r2SCAN gives hexagonal MgCo₆P₄ in P-6m2 an axial strain ε_a (%) at a volume strain of 1% of 0.33 and a % change in c per 1% change in cell volume of 0.34.

r2SCAN predicts that orthorhombic BaSn in Cmcm has an axial strain ε_a (%) at a volume strain of 1% of 0.28, an axial strain ε_b (%) at a volume strain of 1% of 0.38 and a % change in c per 1% change in cell volume of 0.35.

r2SCAN predicts that LaIr2B2 in Fddd has an axial strain ε_a (%) at a volume strain of 1% of 0.39, an axial strain ε_b (%) at a volume strain of 1% of 0.28 and a % change in c per 1% change in cell volume of 0.33.

r2SCAN gives orthorhombic La₇GdO₁₂ in I2₁2₁2₁ an axial strain ε_a (%) at a volume strain of 1% of 0.33, an axial strain ε_b (%) at a volume strain of 1% of 0.34 and a % change in c per 1% change in cell volume of 0.33.

r2SCAN predicts that hexagonal SnTa₃S₆ in P6₃/mcm has an axial strain ε_a (%) at a volume strain of 1% of 0.23 and a % change in c per 1% change in cell volume of 0.53.

r2SCAN gives orthorhombic TiV₂C₂ in Immm an axial strain ε_a (%) at a volume strain of 1% of 0.30, an axial strain ε_b (%) at a volume strain of 1% of 0.25 and a % change in c per 1% change in cell volume of 0.44.

r2SCAN predicts that triclinic SrC₂O₄·H₂O in P-1 has an axial strain ε_a (%) at a volume strain of 1% of 0.10, an axial strain ε_b (%) at a volume strain of 1% of 0.16 and a % change in c per 1% change in cell volume of 0.32.

r2SCAN predicts that orthorhombic Sr2Si in Pnma has an axial strain ε_a (%) at a volume strain of 1% of 0.43, an axial strain ε_b (%) at a volume strain of 1% of 0.29 and a % change in c per 1% change in cell volume of 0.28.

r2SCAN predicts that rhombohedral Ba₃In₄O₉ in R32 has an axial strain ε_a (%) at a volume strain of 1% of 0.34 and a % change in c per 1% change in cell volume of 0.33.

r2SCAN gives MgZnS2 in P-4m2 an axial strain ε_a (%) at a volume strain of 1% of 0.35 and a % change in c per 1% change in cell volume of 0.31.

r²SCAN+rVV10 gives orthorhombic SiS₂ in Ibam an axial strain ε_a (%) at a volume strain of 1% of 0.52, an axial strain ε_b (%) at a volume strain of 1% of 0.41 and a % change in c per 1% change in cell volume of 0.07.

r2SCAN predicts that rhombohedral AgRuO₃ in R-3 has an axial strain ε_a (%) at a volume strain of 1% of 0.14 and a % change in c per 1% change in cell volume of 0.72.